{"formula": "Eu₄N₂BrCl", "sg": "P6̄m2", "xc": "r2SCAN", "enthalpy of formation [eV/atom]": -1.7}